{"compound": "Sn(OMe)4 adsorbed on bare Cu(111)", "system": "coverage 1.14 per nm², intact", "method": "r²SCAN+rVV10", "remark": "this method missed its lab check; partly dissociated, with a bond stretched by over 18%", "adsorption energy (negative if bound) [eV]": -2.94}
{"compound": "SiH2Cl2 adsorbed on the mixed cobalt/silicon-terminated (100) face of CoSi already covered with 8.5 chlorine atoms per square nanometer", "system": "1.17 nm² cell", "method": "RPBE//rev-vdW-DF2", "remark": "the same calculation in rev-vdW-DF2 missed its lab check on clean surfaces; the surface itself rearranges; it may split as it lands", "adsorption energy E_ads (negative = bound) [eV]": 0.16}
{"compound": "AlCl2F on the Al/Rh-terminated (110) surface of RhAl", "method": "rev-vdW-DF2", "remark": "this method missed its lab check; some starts fell apart, so it may be short-lived", "adsorption energy E_ads (negative = bound) [eV]": -2.04, "formation energy relative to Al(s), HCl(g), HF(g) and H2(g) [eV]": -5.29}
{"compound": "atomic O adsorbed on a free monolayer of WS2", "system": "coverage 0.72 per nm²", "method": "HSE06-D3//r²SCAN+rVV10", "remark": "not checked against measurements", "adsorption energy (negative if bound) [eV]": -3.06, "adsorption energy with respect to 1/2 O2(g) [eV]": -0.34}
{"compound": "MeSO3H adsorbed on β-Si3N4(0001) with 6.0 NH2 and 6.0 NH per nm²", "system": "coverage 0.67 per nm², intact", "method": "RPBE-D3//r²SCAN+rVV10", "remark": "not checked against measurements; at best metastable, as a reacted form is lower in r2SCAN+rVV10", "adsorption energy (negative if bound) [eV]": -0.54}
{"compound": "HfCl4 precursor or reactant on a fluorinated hexagonal wurtzite ZnO(10-10) surface with 11.9 fluorine atoms per nm²", "system": "coverage 0.75 per nm², intact", "method": "r²SCAN+rVV10", "remark": "not checked against measurements; the surface is metastable, as it has a lower form; at best metastable, as a reacted form is lower in r2SCAN+rVV10; a bond of the surface opens", "adsorption energy (negative if bound) [eV]": -2.50}
{"compound": "OH(ads) on Si0.5Ge0.5(100)-(2×1)-Cl, with two Cl per dimer, one on each atom", "system": "coverage 0.82 per nm², intact", "method": "r²SCAN+rVV10", "remark": "not checked against measurements; one random arrangement of the alloy; a bond of the surface opens", "adsorption energy (negative if bound) [eV]": -3.08}
{"compound": "SiF4 adsorbed on Si-terminated C54-TiSi2(111)", "method": "optB88-vdW//rev-vdW-DF2", "remark": "the same calculation in rev-vdW-DF2 missed its lab check", "adsorption energy E_ads (negative = bound) [eV]": -0.27, "formation energy relative to HF(g), SiH4(g) and H2(g) [eV]": -5.62}
{"compound": "SiMe3(OMe) adsorbed on amorphous Al2O3 with 7.2 OH per nm²", "system": "coverage 0.90 per nm², intact", "method": "ωB97M-V//r²SCAN+rVV10", "remark": "not checked against measurements; one small patch, and a learned potential made the glass; the surface is metastable, as it has a lower form", "adsorption energy (negative if bound) [eV]": -1.28}
{"compound": "adsorbed OH on Si(110):H with every surface Si site bearing one H", "system": "coverage 0.80 per nm², intact", "method": "rev-vdW-DF2//r²SCAN+rVV10", "remark": "not checked against measurements; a bond of the surface opens", "adsorption energy (negative if bound) [eV]": -2.34}
{"compound": "H2 adsorbed on (0001)-oriented Ru precovered with ethylbenzene at 1.3 × 10¹⁴ molecules/cm²", "system": "1.59 nm² cell, PhEt: ethylbenzene", "method": "optB88-vdW//rev-vdW-DF2", "remark": "the same calculation in rev-vdW-DF2 missed its lab check on clean surfaces", "adsorption energy E_ads (negative = bound) [eV]": -0.40}
{"compound": "Al(N(CH3)2)F2 adsorbed on Al-terminated Al3Ti(110)", "method": "RPBE//rev-vdW-DF2", "remark": "the same calculation in rev-vdW-DF2 missed its lab check", "adsorption energy E_ads (negative = bound) [eV]": -1.52, "formation energy with Al(s), CH4(g), NH3(g), HF(g) and H2(g) as reference species [eV]": -1.92}